Calculated properties

Compound, Symmetry, Case, Method, Result
IrLaCa2 (100) surface, Pnma, film thickness 11.3 Å, HSE12s, work function 2.97 eV
CsRb3Au4, R-3m, "(11-20) surface, 11.5 Å film", DFT (r2SCAN), surface energy 0.20 J/m2
SnPd2Zr, Fm-3m, -, HISS, calculated band gap 0.00 eV
LuGaB2O6, R-3, -, SevenNet-l3i5 (machine-learned potential), formation energy -2.64 eV/atom